| Compound | Symmetry | System | Functional | Remark | Result |
|---|---|---|---|---|---|
| Mg2CaN2 | P-3m1 | Si-for-N substitution (Si(N)), 1 in 12 | PET-OMat-S (machine-learned potential) | - | substitution energy 4.25 eV |
| SnZnMg | Cmc21 | Li-for-Zn substitution (Li(Zn)), 1 in 8 | AM05 | - | electronic density of states near the Fermi level (within about 0.4 eV) 0.248 states/eV per atom |
| In2PdSc | Cmcm | (001) facet, 14.5 Å film | r²SCAN | - | specific surface energy 1.32 J m-2 |
| NiMgSi | P4/nmm | neutral antisite Si on the Mg sublattice (Si(Mg)), 48-atom cell | PBEsol | - | electronic density of states near the Fermi level (within about 0.4 eV) 0.493 states/eV per atom |
| TiSnAg2S4 | Pmn21 | (010) facet, 13.1 Å film | r²SCAN | - | specific surface energy 0.19 J m-2 |
| Al3Ag7 | Pmm2 | (110) facet, 9.4 Å film | vdW-DF3-opt2 | - | electronic density of states near the Fermi level (within about 0.2 eV) 0.328 states/eV per atom |
| H6AlO4Br | C2/c | Cl-for-Br substitution (Cl(Br)), 1 in 4 | r²SCAN | - | substitution energy -0.30 eV |
| BiInTe | Pnma | Sb-for-Te substitution (Sb(Te)), 12.5% Sb | r2SCAN+D4 | doubtful | total magnetic moment per cell 0.333 μ_B; maximum site-projected spin moment 0.069 μ_B |
| Y5Sb3 | P63/mcm | La-for-Y substitution (La(Y)) (15-fold site), 1 in 20 | HSE06 | - | electronic density of states near the Fermi level (within about 0.4 eV) 0.614 states/eV per atom |
| Au3TiMg2 | P4/mmm | - | MACE-MPA-0 (machine-learned potential) | - | lowest zone-center optical phonon frequency (negative if imaginary) 53.07 cm-1 |
| AlGa2Ca | Pnma | (001) facet, 16.7 Å film | BEEF-vdW | - | calculated electronic band gap 0.00 eV |
| IrNiSr3O6 | R-3c | In-for-Ni substitution (In(Ni)), 1 in 4 | PBEsol | doubtful: the moment doesn't fit the electron count, so bands are partly filled on this k-mesh | electronic density of states near the Fermi level (within about 0.4 eV) 0.512 states/eV per atom; spin polarisation in the vicinity of the Fermi level -0.77 %; total magnetic moment per cell 3.546 μ_B; maximum site-projected spin moment 1.289 μ_B |
| SnPt6Nb | P4/mmm | neutral Sn vacancy (V(Sn)), 32-atom cell, from the pure elements | rev-vdW-DF2 | doubtful: it includes the strain energy of another functional's geometry | defect formation energy 0.33 eV |
| Zn3La2Ba | P4/mmm | (110) facet, 10.7 Å film | PBEsol | - | work function φ 2.76 eV |
| Al2Zn2Ca | Cmme | Ge-for-Al substitution (Ge(Al)) (5-fold site), 1 in 12 | LDA | - | electronic density of states near the Fermi level (within about 0.4 eV) 0.324 states/eV per atom |
| ZrLa6O12 | R-3 | neutral O vacancy (V(O)) (next to 4 La), 38-atom cell, from the pure elements | r2SCAN+rVV10 | - | defect formation energy -0.49 eV |
| GeSi13 | R3 | neutral interstitial Si (Si(i)), 28-atom cell, Si-rich | r²SCAN | - | defect formation energy 4.14 eV |
| Sn5In4 | C2/m | - | PBEsol | without LO-TO splitting | highest optical phonon frequency at Γ 112 cm-1 |
| Ga2Sc2GeO8 | C2/m | neutral O vacancy (V(O)) (next to 2 Ga and 1 Ge), 26-atom cell, from the pure elements | LDA | doubtful: it includes the strain energy of another functional's geometry | defect formation energy 5.68 eV |
| La4Pt3Ag | Pmm2 | Au substituting for Ag, 1 in 4 | PET-OMat-S (machine-learned potential) | - | substitution energy -1.17 eV |
| FeNb3Zr2 | R-3m | Co-for-Fe substitution (Co(Fe)), 1 in 4 | r²SCAN | - | a-axis lattice constant 5.587 angstrom; c lattice constant 12.39 angstrom; mean dopant-site bond length (CN = 6) 2.647 angstrom; ΔV_atom/V_atom 0.095 % |
| ZnWNb14 | P4/mmm | neutral H in an interstitial position (H(i)), 32-atom cell | PBEsol | - | electronic density of states near the Fermi level (within about 0.4 eV) 0.986 states/eV per atom |
| WSe2 | - | isolated sheet | PBEsol | - | electron affinity χ 3.45 eV |
| In6AsSb5 | P1 | Cd-for-In substitution (Cd(In)) (site 3 of 6), 1 in 18 | HSE06 | - | calculated energy gap between occupied and unoccupied states 0.000 eV |
| ordered SrNi2Si0.5Ge0.5 | P21/m | - | PBEsol | - | enthalpy of formation -0.49 eV per atom |
| Cu2LaSrAs2 | P-3m1 | (11-20) facet, 6.2 Å film | HSE06 | - | calculated electronic band gap 0.00 eV |
| Sn2Al2Ba3 | Immm | - | HSE06 | doubtful: it includes the strain energy of another functional's geometry | enthalpy of formation -0.60 eV per atom |
| ordered Sn0.3Ge0.3Si0.4 | Cm | - | HSE06 | - | calculated largest eigenvalue gap in the neighborhood of the Fermi level 0.576 eV; calculated energy gap between occupied and unoccupied states 0.576 eV |
| ScHf6N8 | Fm-3m | neutral Sc-on-Hf antisite, 30-atom cell | MVS | - | electronic density of states near the Fermi level (within about 0.4 eV) 0.137 states/eV per atom |
| TiFe3C | Pm-3m | Hf substituting for Ti, 1 in 8 | rMS-RPBEl | doubtful: it includes the strain energy of another functional's geometry | substitution energy -0.13 eV |
| Pt9Hf2Sc | P4/mmm | W-for-Hf substitution (W(Hf)), 1 in 8 | r²SCAN | - | a-axis lattice constant 3.996 angstrom; c lattice constant 11.96 angstrom; mean dopant-site bond length (CN = 12) 2.773 angstrom; ΔV_atom/V_atom -0.321 % |
| GaAg6Au5 | C2/m | neutral antisite Ag on the Au sublattice (Ag(Au)) (next to 6 Ag, 4 Au and 2 Ga), 36-atom cell | LDA | - | electronic density of states near the Fermi level (within about 0.4 eV) 0.287 states/eV per atom |